Calculated properties

* silicon nitride wet-etch step in which aqueous H3O⁺ breaks the Si-N bond of the model cluster Si(NH2)2(OH)-NHSiH3 by acid hydrolysis, 4 added explicit waters, c(etchant) = 1 mol/L, along the associative path: ωB97M-V/C-PCM//B3LYP-D4 (remark: this method missed its lab check; the change with temperature is unreliable; probably overstates the barrier, as another protonated group would leave first; ωB97M-V's Si-N barriers are far below those from measured etch rates) log10 of the Eyring rate per bond in s⁻¹ (80 °C, 1 mol/L of etchant) 3.2, log10 of the Eyring rate per bond in s⁻¹ (160 °C, 1 mol/L of etchant) 4.7
* Ga–As bond cleavage in Ga(OH)2(H2O)-AsH2 (a cluster model of GaAs) by HF in aqueous solution, microsolvated by 4 extra waters, 1 mol/L etchant, metal binds the entering ligand first: LC-ωPBE-D3(BJ)/SMD//B3LYP-D4 (remark: this method missed its lab check; the change with temperature is unreliable; the metal has fewer neighbors than in many solids, so may react far more easily than its film; the metal may hold too few waters; ωB97M-V's barriers on metals are below measured ones) log10 of the Eyring rate per bond in s⁻¹ (80 °C, 1 mol/L of etchant) 3.2
* attack of HF2⁻ on SiH(CH3)2-OSiH3 (a cluster representing a silylated oxide or low-κ dielectric film) that breaks the Si–O bond in water, 3 added explicit waters, c(etchant) = 1 mol/L, along the associative path: DLPNO-CCSD(T)/CBS//B3LYP-D4 plus ωB97M-V/SMD solvation (remark: this method missed its lab check; the change with temperature is unreliable) log10 of the Eyring rate per bond in s⁻¹ (80 °C, 1 mol/L of etchant) -0.2
* aqueous cleavage of the Sn-O bond of Sn(CH3)2(OH)-OSn(OH)2CH3 (a cluster model of a tin-oxo resist) by water, +3 explicit H2O, pure H2O, hydrolysis: PBE0-D3(BJ)/SMD//B3LYP-D4 (remark: this method missed its lab check; the change with temperature is unreliable; rough, as its top isn't a saddle; the metal has fewer neighbors than in many solids, so may react far more easily than its film; the metal may hold too few waters; ωB97M-V's barriers on metals are below measured ones; forms with a further bridge, which can be much lower, were left out) log10 of the Eyring rate per bond in s⁻¹ (80 °C, in pure water) 8.6, log10 of the Eyring rate per bond in s⁻¹ (160 °C, in pure water) 7.8